Computed values

| compound | space group | case | method | remark | result |
|---|---|---|---|---|---|
| W_2/Gr | - | energetically preferred flat adsorption geometry | r²SCAN+rVV10 | - | shortest W-W distance within the cluster 2.19 Å; shortest distance to a surface C atom 2.29 Å; net Bader charge on the cluster 0.72 e; net Hirshfeld spin moment on the cluster 0.0 μB; adhesion energy against the free cluster frozen in this shape (positive if bound) 1.22 eV |
| freestanding ZrO₂ membrane with (001) faces and 6 cation layers, derived from the monoclinic P21/c polymorph | - | 2×1 surface cell, unpassivated surfaces, 1 Nb_Zr and 1 N_O co-doping per 54 Å² supercell, dopants in the first (outermost) cation layer | PBEsol on r²SCAN+rVV10 geometries | the same calculation in r2SCAN+rVV10 missed its lab check | segregation energy from the film's middle (negative if favorable) -0.684 eV per Nb |
| clean Rh(111) surface after uptake of 24.1 F atoms/nm² | - | 0.75 nm² surface cell | rev-vdW-DF2//r²SCAN+rVV10 | a rebuilt layer, which a real surface needn't reach; r2SCAN+rVV10 missed its lab check on level shifts; r2SCAN+rVV10's magnetism here may be an artefact | work function 8.20 eV; change in work function from the unmodified surface 2.75 eV |
| amorphous form of Ga₂O₃ | - | Ga atom (bonded to 4 O at 1.83 to 1.89 Å), defect-free quenched configuration #5 | HSE06 on r²SCAN geometries | such values missed their lab check; a learned potential made the glass; the sign means little, as η is near 1 | quadrupole coupling C_Q of ⁷¹Ga 15.2 MHz |
| the aqueous cleavage of the Si-Si bond of SiH2F-SiH3 (a cluster model of silicon) by water (helped by H3PO4) | - | 3 further explicit waters, etchant at 1 mol/L, associative path | PBE0-D3(BJ)/SMD//B3LYP-D4 | this method missed its lab check; in ωB97M-V/SMD it lies below a neighboring minimum, so is no barrier from that side | Gibbs energy of the third transition state relative to the separated reactants (2 H transfers, 25 °C) 84.0 kJ/mol |
| pristine (10-10) facet of β-phase Si₃N₄ | - | C atom (in C5H7O2; bonded to 3 H and C; one of 2 alike) of reacted acetylacetone (enol) (split into C5H7O2 (on Si) and H (on N)), θ = 0.76 nm⁻² | HSE06 ΔSCF on r²SCAN+rVV10 geometries | not checked against measurements; other products may be lower; less sure, as electrons probably drifted into a level that the hole pulls down | core-level C 1s binding-energy shift (relative to C bonded to 3 H and C in gaseous Hacac, a mean over 2 such atoms) 0.14 eV |
| a shorted capacitor of polar (Pca21) ZrO2 (001) between Al(110) electrodes | - | 8 cation planes thick, fcc Al strained to fit the film, abrupt single-domain model, polarization counted from cubic fluorite, polarized from bottom to top, with one O moved from the film's outermost layer into the electrode at the top interface, one per 80 Å², neutral cell | r²SCAN+rVV10 | not checked against measurements; the electrode is strained by up to 6.5%; an electrode reconstructed | number of electrons that the defect gives the bottom electrode's own atoms (Bader) 0.13; number of electrons that the defect gives the top electrode's own atoms (Bader) -1.13; Bader charge of the moved O -1.76 e; depth of the moved O past the electrode's first metal plane 0.73 Å |
| O(2×1)/Mo(110) with threefold-hollow adsorption at θ_O = 0.5 | - | C atom (in C8H21N2Si; bonded to N and 3 C; one of 2 alike) of reacted SiH2(NHtBu)2 (split into C8H21N2Si (on O) and H (on Mo)), θ = 0.55 nm⁻² | RPBE ΔSCF on r²SCAN+rVV10 geometries | its lab check passed, but had no case like this; other products may be lower | core-level C 1s binding energy (from the Fermi level, calibrated to one measured line) 286.40 eV |
| titanium adatom on silver (110) | - | - | r²SCAN+rVV10 | this method missed its lab check on barriers; the adatom is metastable, as it's lower once it enters or rearranges the surface | hopping diffusion barrier in the second easiest direction 1.303 eV; barrier for exchange with a surface atom 0.208 eV |
| amorphous mixed oxide of indium, gallium and zinc in the atomic proportions 3:2:1 | - | In atom (with a share of the trapped electrons; neighbours O at 2.13, 2.19, 2.21, 2.28 and 2.41 Å; nearest metal Ga at 2.63 Å; 1.92 Å from the defect) at an O vacancy (charge 0; the missing O was bonded to 1 In and 2 Ga; nearest metals Ga at 1.5 Å, In at 1.9 Å, Ga at 2.2 Å, Ga at 3.4 Å and Ga at 3.5 Å) | LAK ΔSCF on r²SCAN geometries | not checked against measurements; a learned potential made the glass | core-level In 3d binding-energy shift (relative to its element's mean in the defect-free film) -0.61 eV |
| H-covered Ge(100)-p(2×1) with all dimers doubly occupied (one H per dimer Ge) | - | F atom (bonded to Ge of the surface) of reacted NF3 (split into F2N (on Ge) and F (on Ge)), θ = 0.78 nm⁻² | HSE06 ΔSCF on r²SCAN+rVV10 geometries | other products may be lower | core-level F 1s binding energy (from the vacuum level of the adsorbate-free surface, calibrated to one measured line) 688.79 eV |
| Al(C2H5)3 adsorbed on Al-terminated γ-TiAl(110) precovered with 3.7 N(CH3)2 per nm² | - | surface cell area 1.37 nm² | RPBE//rev-vdW-DF2 | the same calculation in rev-vdW-DF2 missed its lab check on clean surfaces; it may split as it lands; an adsorbed state may be short-lived; it binds differently on the clean surface | change in adsorption energy from the clean surface (positive if weaker) 0.29 eV |
| HfO₂, tetragonal, S.G. P42/nmc, 6.25% of cation sites occupied by Sn | - | ε_xx = ε_yy = -2% referred to the polar phase's (001) plane, this phase's own lowest-energy orientation, one SQS realization, Hf₃₀Sn₂O₆₄ | r²SCAN+rVV10 | this method missed its lab check; the tetragonal cell is distorted, and is tetragonal only on average | energy relative to the polar Pca21 film 63.1 meV per formula unit |
| cluster of 6 Sn atoms on the bare GaAs(110) surface | - | energetically preferred 3D or upright adsorption geometry | r²SCAN+rVV10 | - | shortest Sn-Sn distance within the cluster 2.85 Å; shortest distance to a surface Ga atom 2.60 Å; net Bader charge on the cluster 0.74 e; net Hirshfeld spin moment on the cluster 0.0 μB; adhesion energy against the free cluster frozen in this shape (positive if bound) 6.17 eV |
| 4H-SiC(0001), with one OH on each top Si atom | - | ordered monolayer of the silanetriol C12H25F3O3Si (O-H* + R-Si(OH)3 → O-Si(OH)2R* + H2O, R = 12,12,12-trifluorododecyl) | rev-vdW-DF2 | this kind of calculation missed its lab check; on the hexagonally stacked one of this polytype's two terraces; the silanes aren't cross-linked | packing density with the lowest energy per molecule (out of 3.49, 4.07 and 4.88) 3.49 molecules/nm² |
| Al₃Ni | Pnma, No. 62 | nickel-on-aluminum-site plus aluminum monovacancy pair | r2SCAN | not checked against measurements; its lowest form is Ni vacancy plus 2 × Ni on Al's site; a lower path may exist; the path runs obliquely to this direction | migration volume (along b) 12.6 Å³; magnitude of the saddle's imaginary frequency (along b) 2.0 THz |
| the reaction Zr(CH3O)(MeCp)2(CH3)* → Zr(MeCp)2(CH3)* + CH3O* on Si-terminated ZrSi2(021) (axes c < a < b) | - | - | r²SCAN+rVV10//rev-vdW-DF2 | this method puts whole depositions too far uphill | reaction energy (each species adsorbed separately) -0.62 eV |
| bare WC(0001), ending in W | - | ordered monolayer of the carboxylic acid C5H10O2 (R-COOH → RCOO* + ½ H2, R = butyl), 4.55 molecules per square nanometre, with 1 in the computational cell | r²SCAN+rVV10 on rev-vdW-DF2 geometries | this kind of calculation missed its lab check; such changes were mostly too negative; a carboxylate has bent over, and binds through its carbon too | change in work function on coating -0.86 eV |
| outward diffusion of S at the Si/Ti-terminated C54-TiSi2(131) surface | - | axes a < b < c, 1.4 S atoms/nm², from its most stable site 2.15 to 4.3 Å deep to that on the surface | r²SCAN+rVV10 on rescaled rev-vdW-DF2 geometries | not checked against measurements; a host atom moved far off its site; metastable, as a structure with a displaced host atom lies over 1 eV lower; a lower minimum on the inner side makes the barrier from there higher; the saddle leads to a state with a displaced host atom; not the effective barrier, as the route passes a lower minimum that would trap the atom | energy of the saddle point relative to the starting site (without zero-point energy) 0.25 eV |
| Si2N2O | Cmc21 | Sb on Si's site, net spin 1 μB at charge -2 and 0 μB at charge -3, in a metastable form at charge -3 | HSE06 + one-dimensional multiphonon theory | one charge is never the lowest (negative U); the same atoms are lower as another defect; the repulsion is overstated; depends on where the coupling is taken; such values missed their lab check badly, and real capture can be far faster | direct multiphonon capture cross-section at 300 K (electron capture at charge -2) 3.7e-21 cm²; direct multiphonon capture cross-section at 150 K (electron capture at charge -2) 5.8e-23 cm²; direct multiphonon capture cross-section at 450 K (electron capture at charge -2) 2.5e-20 cm²; direct multiphonon capture coefficient at 300 K (electron capture at charge -2) 6.4e-14 cm³/s; activation energy of the capture cross-section near 300 K (electron capture at charge -2) 0.13 eV |
| ordered In₀.₂₅Al₀.₇₅As | P-43m, No. 215 | Ca replacing Al (Ca_{Al}), atomically ordered alloy, growth limit most favourable to defect formation, calcium and aluminum chemical potentials of -2.56 and -1.21 eV, respectively, measured from the elements | r²SCAN with HSE06 band edges | not converged with the cell's size; not checked against measurements | formation energy with Fermi level at valence band top (charge -1) 2.53 eV; formation energy with Fermi level in mid gap 1.45 eV |
| gaseous IrCp(PMe3) | - | name: (cyclopentadienyl)(trimethylphosphine)iridium | binary-encounter-Bethe (BEB) theory on G0W0 levels//ωB97X-D3(BJ) | not checked against measurements | electron-impact ionization rate coefficient (Maxwellian electrons, kT = 2 eV) 3.6e-15 m³/s; electron-impact ionization rate coefficient (Maxwellian electrons, kT = 3 eV) 1.7e-14 m³/s; electron-impact ionization rate coefficient (Maxwellian electrons, kT = 5 eV) 7.6e-14 m³/s; electron-impact ionization rate coefficient (Maxwellian electrons, kT = 10 eV) 3.1e-13 m³/s |
| chlorinated m-HfO₂(-111), Cl areal density 9.2 × 10¹⁴ cm⁻² | - | ligand transfer Cl* + Si(CH3)3(NMe2) → NMe2* + SiCl(CH3)3, which hands NMe2 to a top Hf atom (originally bonded to 4 O and 3 Cl), 1.31 nm² surface cell | rev-vdW-DF2//r²SCAN+rVV10 | not checked against measurements; includes the strain of a crowded layer | adsorption energy before reaction (negative if bound) -0.45 eV; reaction energy (from the separated reactants to the separated products, in the surface's lowest form found) 0.69 eV |
| WN | Pm-3m, No. 221 | one O atom captured by the N monovacancy, O adjacent to 4 W | r²SCAN+rVV10 on rescaled r²SCAN geometries | not checked against measurements; the lowest interstitial has a host atom off its site, which may take a high barrier to reach; in the undisturbed crystal it would dissolve less, bind to vacancies much more strongly and perhaps move faster | binding energy of interstitial O to the vacancy (positive if they attract, without zero-point energy) 3.16 eV; binding energy of interstitial O to the vacancy (positive if they attract, with zero-point energy from r2SCAN) 3.16 eV |
| polar orthorhombic (Pca21) Hf0.5Zr0.5O2 with Al on 12.5% of the cation sites and compensating vacancies on 3.12% of the O sites | - | clamped to the polar phase's (111) plane at 0% biaxial strain, in its own lowest orientation, one quasi-random Hf14Zr14Al4O62 cell | r²SCAN+rVV10 | the best-oriented polar phase is strongly distorted | volume per cation site 32.84 Å³; mean in-plane stress (positive if tensile) -0.3 GPa |
| cleavage of the Si–C bond in SiF₃-C(SiH₃)₃ (model cluster for SiC or SiCO) by aqueous HF₂⁻ | - | 3 additional explicit water molecules, 1 M etchant, associative mechanism | ωB97M-V/SMD//B3LYP-D4 | this method missed its lab check; rough, as its top isn't a saddle | Gibbs energy barrier at 25 °C (largest rise from the reactants or any minimum reached first) 81.9 kJ/mol; log10 of the Eyring rate per bond in s⁻¹ (25 °C, 1 mol/L of etchant) -1.6; log10 of the second-order Eyring rate constant per bond in L mol⁻¹ s⁻¹ (25 °C, dilute limit) -0.8 |
| alpha-GeSe | Pnma | interstitial Pd | r²SCAN+rVV10 with HSE06 band edges | a lower state may be missing; a charge may not be stable; unreliable, as a larger cell changes the relaxation energy greatly | relaxation energy (electron capture at charge +1) 0.26 eV; mean phonon energy (electron capture at charge +1) 16 meV |
| Ni₂Al₃ | P-3m1, No. 164 | La replacing Ni (La_{Ni}) | PBEsol on r²SCAN geometries | not checked against measurements | solution energy (against bulk La and bulk Ni) 2.97 eV |
| V_O–H complex near the interface of Al₂O₃ with Ga-terminated GaAs(001) | - | 0.1 Å into the amorphous Al2O3 from interface 1, the upper cation-terminated (001) face of GaAs against Al2O3 | r2SCAN | one site in one model; not checked against measurements | binding energy (positive if bound) relative to a free H atom (charge -1 before and after) 2.99 eV |
| Al₂O₃(0001) (α phase, hydroxylated, terminal OH: 5.1 nm⁻², bridging OH: 5.1 nm⁻²) | - | C atom (bonded to 2 C and N) of intact adsorbed aniline, θ = 0.73 nm⁻² | PBEsol ΔSCF on r²SCAN+rVV10 geometries | not checked against measurements; at best metastable, as a reacted form is lower; a bond of the surface opens | core-level C 1s binding-energy shift (relative to C bonded to N and 2 C in gaseous aniline) 0.79 eV |
| amorphous form of InGaZnO₄ | - | H on metal at an O vacancy holding one H (charge -1; with two electrons trapped on metals) | LAK on r²SCAN geometries | such values missed their lab check, which had only other elements; a learned potential made the glass; most sites may ionize in a larger cell; some sites aren't minima in HSE06; some sites include a lasting rearrangement of the glass; most sites are probably less stable than at charge +1 | size of the quadrupole coupling C_Q of ²H (mean over the 9 sites where it's bonded to 2 In) 0.066 MHz; size of the quadrupole coupling C_Q of ²H (mean over the 7 sites where it's bonded to 1 In and 1 Ga) 0.076 MHz; size of the quadrupole coupling C_Q of ²H (mean over the 13 sites where it's bonded to 1 In and 1 Zn) 0.059 MHz; size of the quadrupole coupling C_Q of ²H (mean over the 7 sites where it's bonded to 2 Zn) 0.070 MHz |
| zinc-blende InP | F-43m | O on P's site next to a vacancy of In, charge -1, spin 1/2, about Cs symmetry, nucleus: In with 4 P at 2.53 to 2.60 Å, 6.36 Å from the atom with the most spin, mean of 2 alike | HSE06 | the isotropic part lacks core polarization | principal ¹¹⁵In hyperfine value (smallest in size) 30.1 MHz; principal ¹¹⁵In hyperfine value (middle in size) 30.6 MHz; principal ¹¹⁵In hyperfine value (largest in size) 41.9 MHz |